crystal, case, theory, remark, site-averaged absolute value of C_Q for ⁷¹Ga (all Ga sites) [MHz], mean absolute value of C_Q (eQV_zz/h) for ⁷¹Ga in the 28 GaO4 units [MHz], mean absolute value of C_Q (eQV_zz/h) for ⁷¹Ga in the 8 GaO5 units [MHz]
amorphous gallium zinc oxide with an atomic Ga:Zn ratio of 1:1, "36 Ga atoms, quenched structure 8, no defects", HSE06 on r2SCAN geometries, such values missed their lab check; a learned potential made the glass, 14.5, 14.4, 14.9